Calculated properties

PBEsol predicts that Yb2O2S (P-3m1) has a volume of 15 Å³ per atom.
r2SCAN predicts that VHf2TaSi4 (Pmmm) (at a pressure of 12 GPa) has a volume of 15 Å³ per atom.
PET-MAD-S 1.6 (machine-learned potential) gives LiGe2 (R-3m) (under uniaxial strain of +3% in the [0001] direction) a volume of 21 Å³ per atom.
HSE06 gives HfZr7C4As (R3m) an energy of formation of -0.9 eV per atom.